{"compound": "Au₂IBr", "space_group": "Cmme, No. 67", "method": "r2SCAN", "r2SCAN high-frequency relative permittivity": 6.20}